{"compound": "cubic yttrium oxide", "system": "N on the O site (N_O), charge +2, spin 1/2, about C1 symmetry, nucleus: Y with 5 O at 2.17 to 2.28 Å and 1 N at 2.55 Å, 2.55 Å from the atom with the most spin, mean of 2 alike", "method": "HSE06 hybrid DFT", "remark": "the isotropic part lacks core polarization", "smallest-magnitude principal value of the ⁸⁹Y hyperfine tensor [MHz]": -10.9, "yttrium-89 principal hyperfine coupling of intermediate magnitude [MHz]": -11.0, "largest-magnitude principal value of the ⁸⁹Y hyperfine tensor [MHz]": -19.7}
{"compound": "diamond cubic silicon", "system": "interstitial Y atom (Yᵢ), charge 0, spin 3/2, about Td symmetry, nucleus: Y with 10 Si at 2.56 to 2.84 Å, part of the defect and with the most spin", "method": "HSE06 hybrid DFT", "remark": "hardly checked against measurements for such a metal; the ground state is unsure; probably depends on the cell's size; the orbital term is left out, and may be large; the isotropic part lacks core polarization", "smallest-magnitude principal value of the ⁸⁹Y hyperfine tensor [MHz]": 0.62, "yttrium-89 principal hyperfine coupling of intermediate magnitude [MHz]": 0.62, "largest-magnitude principal value of the ⁸⁹Y hyperfine tensor [MHz]": 0.62}